Calculated properties

| crystal | space group | case | functional | remark | result |
|---|---|---|---|---|---|
| Ba$_{2}$TiS$_{4}$ | Pnma, no. 62 | point defect $\mathrm{S_{i}}$ | HSE06 | - | (2+/0) defect level above the top of the valence band 0.57 eV; (2+/0) defect level below the bottom of the conduction band 2.39 eV; (0/2−) defect level above the top of the valence band 2.58 eV; (0/2−) defect level below the bottom of the conduction band 0.38 eV |
| chalcopyrite lithium aluminum telluride | - | point defect $\mathrm{F_{Te}}$ | HSE06 | further charges may be stable | (+/−) defect level above the top of the valence band 1.78 eV; (+/−) defect level below the bottom of the conduction band 1.31 eV |
| Te3SeO8 | P-1 | S on O's site, site 2i at 0.32 0.36 0.07 | HSE06 | further charges may be stable | (4+/3+) defect level above the top of the valence band 1.16 eV; (4+/3+) defect level below the bottom of the conduction band 2.81 eV; (3+/0) defect level above the top of the valence band 1.25 eV; (3+/0) defect level below the bottom of the conduction band 2.71 eV; (0/2−) defect level above the top of the valence band 2.64 eV; (0/2−) defect level below the bottom of the conduction band 1.32 eV |
| CsTeSe$_{3}$ | P2$_{1}$/c, no. 14 | point defect $\mathrm{Cl_{Se}}$, Wyckoff position 4e at (0.35, 0.01, 0.71) | r2SCAN+rVV10 with HSE06 band edges | further charges may be stable | (+/−) defect level above the top of the valence band 0.30 eV; (+/−) defect level below the bottom of the conduction band 1.00 eV |
| Zn$_{4}$TeSe$_{3}$ | R3m, no. 160 | point defect $\mathrm{Dy_{Zn}}$, at (0, 0, 0.75), Wyckoff 3a | HSE06 | 4f levels left out | (+/0) defect level above the top of the valence band 1.50 eV; (+/0) defect level below the bottom of the conduction band 0.02 eV |
| BaHf(BO$_{3}$)$_{2}$ | R-3c, no. 167 | point defect $\mathrm{Al_{Hf}}$ | r2SCAN with HSE06 band edges | further charges may be stable | (0/−) defect level above the top of the valence band 1.51 eV; (0/−) defect level below the bottom of the conduction band 5.08 eV |
| HfSiO4 | I41/amd | F on O's site next to a vacancy of Hf | HSE06 | - | (−/3−) defect level above the top of the valence band 1.92 eV; (−/3−) defect level below the bottom of the conduction band 5.32 eV |
| Ti$_{2}$RhIrAs$_{2}$ | Pm, no. 6 | point defect $\mathrm{Sn_{As}}$, 1b (0.62, 0.5, 0.38) | HSE06 | - | (0/−) defect level above the top of the valence band 0.02 eV; (0/−) defect level below the bottom of the conduction band 1.71 eV |
| zinc pyroarsenate | C2/c, no. 15 | point defect $\mathrm{Li_{Zn}}$, site (0.18, 0.31, 0.71), multiplicity 8, Wyckoff letter f | r2SCAN with HSE06 band edges | further charges may be stable | (0/−) defect level above the top of the valence band 1.25 eV; (0/−) defect level below the bottom of the conduction band 2.94 eV |
| LaY$_{7}$O$_{12}$ | C2/c, no. 15 | point defect $\mathrm{Y_{i}}$ | r2SCAN with HSE06 band edges | further charges may be stable | (3+/2+) defect level above the top of the valence band 3.89 eV; (3+/2+) defect level below the bottom of the conduction band 1.68 eV; (2+/+) defect level above the top of the valence band 4.40 eV; (2+/+) defect level below the bottom of the conduction band 1.17 eV; (+/−) defect level above the top of the valence band 4.79 eV; (+/−) defect level below the bottom of the conduction band 0.78 eV |
| Li4CaB10O16(OH)4 | Pnc2 | O vacancy, site 4c at 0.39 0.09 0.06 | HSE06 | further charges may be stable | (2+/0) defect level above the top of the valence band 3.18 eV; (2+/0) defect level below the bottom of the conduction band 3.68 eV |
| In$_{3}$AlSb$_{4}$ | P-43m, no. 215 | point defect $\mathrm{H_{i}}$ | HSE06 | - | (+/−) defect level above the top of the valence band 0.58 eV; (+/−) defect level below the bottom of the conduction band 0.26 eV |
| ZrNBr | R-3m | interstitial Br | r2SCAN+rVV10 with HSE06 band edges | - | (+/−) defect level above the top of the valence band 1.77 eV; (+/−) defect level below the bottom of the conduction band 0.59 eV |
| alpha-quartz SiO2 | P3221 | Ge on Si's site next to Ge on Si's site | HSE06 | Ge_Si–Ge_Si(-2) has rearranged away from the named sites; some electrons of Ge_Si–Ge_Si(-2) may be the host's own; the host may rearrange around Ge_Si–Ge_Si(-2) | (0/2−) defect level above the top of the valence band 7.01 eV; (0/2−) defect level below the bottom of the conduction band 0.77 eV |
| two-layer pseudowollastonite (calcium metasilicate) | - | point defect $\mathrm{P_{Si}}$, Wyckoff position 4e at (0, 0.84, 0.25) | HSE06 | - | (+/−) defect level above the top of the valence band 4.88 eV; (+/−) defect level below the bottom of the conduction band 1.66 eV |
| monoclinic hafnium oxide | - | nearest-neighbor $\mathrm{Ba_{Hf}}$–$\mathrm{Ti_{Hf}}$ pair | HSE06 | - | (2−/3−) defect level above the top of the valence band 4.49 eV; (2−/3−) defect level below the bottom of the conduction band 1.20 eV |